DFT results

## half-Heusler InLiSi
optB88-vdW results
shear modulus (Hill average): 39.16 GPa
Young's modulus (Hill average): 92.20 GPa
elastic constant C11: 93.85 GPa
elastic constant C12: 24.50 GPa
elastic constant C44: 42.47 GPa

## Pb3ZrTi2O9 [Cm]
PBEsol results
formation energy: -2.5 eV per atom